Calculated properties

Compound & Symmetry & Case & Method & Result & experimental value \\
\hline
aluminium tantalate (AlTaO$_{4}$) & C2/m & - & DSH & calculated lowest direct bandgap 7.725 eV & - \\
stannic oxide (SnO$_{2}$) & Pnma & - & r²SCAN & static dielectric constant ε$_{0}$ 8.8 & SnO2 (cassiterite, P42/mnm): static permittivity = 14 (natural mineral grains) \\
Mo$_{4}$W$_{5}$ & I4/mmm & -1% (100) biaxial strain & EAM (force field) & lowest ω$_{opt}$(Γ) (< 0 if imaginary) 113.9 1/cm & - \\
PtNiSe4 & P2/m & - & vdW-DF-cx & formation energy from the elements -0.34 eV per atom & - \\